First-principles data

Compound & Symmetry & Case & Theory & Result & observed \\
\hline
monoclinic Rb$_3$KCu$_2$Sb$_2$ & Pm, No. 6 & -2.4% axial strain in the [100] direction & DFT (PBEsol) & V/N 34 Å³/atom & - \\
trigonal MgHg$_2$Zn$_3$Te$_6$ & P3m1, No. 156 & (10$\bar{1}$0) in-plane biaxial strain of -3.6%, no out-of-plane cell relaxation & r2SCAN meta-GGA & theoretical min. direct gap 0.924 eV & - \\
rock salt lead monotelluride & - & - & DFT (PBEsol) & Θ$_D$ (elastic) 185.8 K & Debye temperature 125 K (cubic, single crystal) \\
rhombohedral Mg$_3$Cd$_4$Se$_7$ & R3m, No. 160 & - & DFT (PBEsol) & elastic stiffness coefficient c$_{13}$ 35.03 GPa; elastic stiffness coefficient c$_{33}$ 78.88 GPa; elastic stiffness coefficient c$_{44}$ 13.29 GPa; isotropic Poisson ratio (VRH) 0.362; isotropic aggregate V$_P$ 3.874 km/s; polycrystalline transverse sound velocity 1.803 km/s & - \\
CdMg3Se4 & Pmm2 & - & HSE06+BSE & 50th-percentile optical transition energy 5.214 eV & - \\
orthorhombic BaLa$_2$O$_4$ & Cmcm, No. 63 & - & vdW-DF-C09 & hole effective mass (harmonic mean over directions) 1.742 m₀ & - \\
tetragonal CuNi$_5$Al$_2$ & I4/mmm, No. 139 & - & DFT (PBEsol) & heat of formation -0.4 eV atom⁻¹ & - \\
CsAgZnSe2 & Cmme & - & r2SCAN meta-GGA & V/N 29 Å³/atom & - \\
monoclinic ZrTeS$_2$ & Pm, No. 6 & - & r²SCAN+D3(BJ) & V/N 24 Å³/atom & - \\
PtB & I4/mmm & +1.8% shear strain between [110] and [001] & r2SCAN meta-GGA & average DOS within approximately ±0.2 eV of the Fermi level 0.092 states/eV per atom; total energy per atom referenced to zero strain 0.837 meV/atom; stress in shear 1.086 GPa & - \\
GeSeTe & - & 2D sheet, strained +0.5% along both in-plane axes & HSE12s & work function 5.5 eV & - \\
trigonal SnHgS$_2$ & P$\bar{3}$m1, No. 164 & - & B1WC & V/N 25 Å³/atom & - \\
trigonal Ti$_3$S$_2$Se$_2$Te$_2$ & P3m1, No. 156 & - & r²SCAN+D3(BJ) & V/N 23 Å³/atom & - \\
orthorhombic MnPd$_3$Cu$_4$ & Immm, No. 71 & - & MACE-MPA-0 (machine-learned potential) & isotropic shear modulus μ (Hill approximation) 50.09 GPa; E$_{VRH}$ 134.0 GPa; isotropic Poisson ratio (VRH) 0.338; isotropic aggregate V$_P$ 4.625 km/s; polycrystalline transverse sound velocity 2.291 km/s; Θ$_D$ (elastic) 320.2 K & - \\
tetragonal MgAu$_2$SiSe$_4$ & I$\bar{4}$2m, No. 121 & - & mBEEF & heat of formation -0.4 eV atom⁻¹ & - \\
PdAg4Zn4 & I4/mmm & - & r²SCAN+D3(BJ)-ATM+SOC & theoretical VBM–CBM gap 0.0 eV & - \\
cubic Hf$_3$Sn & Pm$\bar{3}$n, No. 223 & - & SG4 & average DOS within approximately ±0.2 eV of the Fermi level 1.177 states/eV per atom & - \\
Ba3SSe2 & P-3m1 & +2% biaxial strain in the (11-20) plane & DFT-LDA & theoretical min. direct gap 1.848 eV & - \\
monoclinic Au$_2$Al$_2$SeS$_3$ & C2, No. 5 & in the Ag$_2$Al$_2$SeS$_3$ lattice & r2SCAN meta-GGA & conduction-band effective mass 0.33 m₀ & - \\
Ti3Mo2Cu & P4/mmm & - & r2SCAN meta-GGA & V/N 15 Å³/atom & - \\
cubic silicon(IV) fluoride (SiF$_4$) & I$\bar{4}$3m, No. 217 & - & vdW-DF-cx & compression modulus 8 GPa & - \\
hexagonal Hf$_2$V$_3$N$_5$ & P$\bar{6}$m2, No. 187 & in the Nb$_2$V$_3$N$_5$ lattice & mTASK & average DOS within approximately ±0.2 eV of the Fermi level 0.331 states/eV per atom & - \\
zinc metasilicate ilmenite & - & under biaxial strain of +2% in the (10$\bar{1}$0) plane & HSE12 & theoretical min. direct gap 6.294 eV & - \\
orthorhombic K$_2$CdSiTe$_4$ & Fmm2, No. 42 & under biaxial strain of +2.25% in the (010) plane & optPBE-vdW & theoretical VBM–CBM gap 0.7 eV & - \\